Calculated properties

[HSE] near-interfacial V_O in an amorphous La2O3/SiO2 bilayer, both layers amorphous, 3.1 Å into the amorphous La2O3 from interface 1, at a site bonded to 4 La, Fermi level at the VBM of amorphous La2O3, against O2 molecules (remark: one site in one model; a charge may be bound only by the small cell; not checked against measurements): formation energy (charge -1) = 10.26 eV
[RPBE ΔSCF on r²SCAN+rVV10 geometries] bare θ-TaN(0001), ending in Ta, surface Ta atom (bonded to 3 N, and to 2 O and Cl of the adsorbate; level with the adsorbate-free surface's top heavy atom) beside reacted MoO2Cl2 (split into ClMo (on Ta), 2 × O (on Ta) and Cl (on Ta)), coverage 1.12 per nm² (remark: its lab check passed, but had no case like this; the surface is metastable, as it has a lower form; other products may be lower): core-level Ta 4f7/2 binding-energy shift (relative to the substrate's own line) = 0.01 eV
[binary-encounter-Bethe (BEB) theory on G0W0 levels//ωB97X-D3(BJ)] gaseous Ph, name: phenyl radical (remark: not checked against measurements): total electron-impact ionization cross section at 70 eV = 13.7 Å², total electron-impact ionization cross section at 100 eV = 13.3 Å², total electron-impact ionization cross section at 200 eV = 10.4 Å², total electron-impact ionization cross section at 500 eV = 6.09 Å², total electron-impact ionization cross section at 1000 eV = 3.68 Å²
[HSE06 on r²SCAN geometries] amorphous In-Ga-O with In:Ga = 2:1, O atom (bonded to 3 In and 1 Ga; 3.87 Å from the defect) at interstitial H (charge +1; as a hydroxyl; nearest metals In at 2.6 Å, In at 2.8 Å, In at 2.8 Å, Ga at 3.3 Å and In at 3.6 Å) (remark: such values missed their lab check; a learned potential made the glass; the sign means little, as η is near 1): quadrupole coupling C_Q of ¹⁷O = -3.52 MHz
[r²SCAN+rVV10] one adsorbed cobalt atom at a step with a triangular microfacet (B type) on the (0001) surface of zirconium (remark: functionals disagree on its spin; the slab's magnetism may be an artefact): energy at the step's foot relative to the terrace = -0.699 eV
[rev-vdW-DF2] cyclo[C(CH3)CHCCHCH] adsorbed on Al-terminated D0₂₃-ZrAl3(110): net Bader charge on the adsorbate = -1.48 e, work function change on adsorption (one adsorbate per 1.47 nm²) = 0.03 eV, highest harmonic wavenumber of the adsorbate = 3110 cm-1
[HSE] O interstitial near the amorphous HfO2/amorphous InGaZnO4 interface, 3.8 Å into the amorphous HfO2 from interface 1, bonded to 3 Hf at charge +2, bonded to 1 Ga + 2 Hf + 1 In at charge -2 (remark: one site in one model; a metastable level; the defect moves or rebonds away from this site; this method missed its lab check): transition level above valence band of amorphous InGaZnO4 (+1/0) = 1.12 eV, transition level below conduction band of amorphous InGaZnO4 (+1/0) = 1.51 eV, transition level above valence band of amorphous HfO2 (+1/0) = 0.81 eV, transition level below conduction band of amorphous HfO2 (+1/0) = 4.75 eV
[optB88-vdW//rev-vdW-DF2] SiH4* → SiH3* + H* over Si-terminated TaSi2(10-12) in the presence of 3.9 N(CH3)2 per nm², 1.53 nm² cell (remark: the same calculation in rev-vdW-DF2 missed its lab check on clean surfaces' barriers; the surface itself rearranges; the layer rearranges into a higher form than its reference, and a lower one may exist): reverse activation barrier from the separately adsorbed products = 0.58 eV
[HSE06 ΔSCF on r²SCAN+rVV10 geometries] HfO2(-111) (monoclinic, clean surface), Zr atom (in C9H17N2Zr; bonded to 2 N and 5 C, and to 2 O of the surface) of the adsorbed product of the step ZrCp(NMe2)3 → Zr(C5H5)(NMe2)2* + NMe2*, coverage 0.76 per nm² (remark: not checked against measurements; the product may have lower forms; less sure for a transition metal in a compound): core-level Zr 3d5/2 binding-energy shift (relative to Zr bonded to 3 N and 5 C in gaseous ZrCp(NMe2)3) = 1.25 eV
[rev-vdW-DF2] Al(Me-amd)Cl2 adsorbed on Al/Cu-terminated η2-CuAl(001) (axes b < c < a), Me-amd: N,N'-dimethylacetamidinate: zero-point energy change on adsorption = 0.05 eV, net Bader charge on the adsorbate = -0.47 e, work function change on adsorption (one adsorbate per 1.23 nm²) = -0.81 eV, highest harmonic wavenumber of the adsorbate = 3076 cm-1
[r²SCAN+rVV10] originally bare NbN(100) in which 10.3 N per nm² were replaced by 3 F apiece, removal of one surface atom as Nb(g), 0.78 nm² cell (remark: not checked against measurements; a rebuilt layer, which a real surface needn't reach; an upper bound; the slab may be too thin): removal energy (at the easiest site found, with any ligands taken from the surface) = 8.62 eV
[DD-PBE0 on HSE06 geometries] wurtzite AlN (P63mc), O on N's site next to Ti on Al's site, charge +1, spin 1/2, about Cs symmetry, nucleus: Al with 4 N at 1.88 to 1.89 Å, 3.23 Å from the atom with the most spin (remark: the isotropic part lacks core polarization): isotropic ²⁷Al hyperfine coupling a = 19.0 MHz, axial ²⁷Al hyperfine coupling b (A∥ = a + 2b) = 1.41 MHz
[GGA-PBEsol] clean (111) surface of iridium, band of the skeletal bend at CH bonded to two C and Co (mixed with the antisymmetric Co-C stretch of CH bonded to two C and Co; the lower in wavenumber of 2 such; 2 modes per cell) at the reacting site after the step CoCp(CO)2 → Co(C5H5)(CO)* + CO*, 1.0 nm² cell (remark: such values missed their lab check in r2SCAN+rVV10; the product may have lower forms): harmonic wavenumber (intensity-weighted mean) = 568 cm-1
[HSE06 on r²SCAN geometries] amorphous phase of In-Ga-Zn-O with 3:2:1 cation stoichiometry, O atom (bonded to 2 In, 1 Ga and 1 Zn at 1.83 to 2.23 Å), defect-free, quenched sample 7 (remark: such values missed their lab check; a learned potential made the glass; the sign means little, as η is near 1): quadrupole coupling C_Q of ¹⁷O = -2.26 MHz
[RPBE ΔSCF on r²SCAN+rVV10 geometries] clean (0001) surface of ruthenium, surface Ru atom (bonded to 9 Ru, and to C of the adsorbate; level with the adsorbate-free surface's top heavy atom) beside reacted Ru(EtCp)2 (rearranged), coverage 0.99 per nm² (remark: its lab check passed, but had no case like this; other products may be lower): core-level Ru 3d5/2 binding energy (from the Fermi level, calibrated to one measured line) = 279.73 eV, core-level Ru 3d5/2 binding-energy shift (relative to the substrate's own line) = -0.26 eV
[LAK on r²SCAN geometries] amorphous In-Ga-O with In:Ga = 1:5, Ga atom (bonded to 4 O; 2.22 Å from the defect) at interstitial H (charge -1; as a hydroxyl; nearest metals Ga at 2.2 Å, Ga at 2.4 Å, In at 2.7 Å, In at 3.0 Å and Ga at 3.2 Å) (remark: such values missed their lab check; a learned potential made the glass; metals trap two of the electrons, and in HSE06 such forms are almost never as stable as charge +1; includes a lasting rearrangement of the glass): quadrupole coupling C_Q of ⁷¹Ga = -12.5 MHz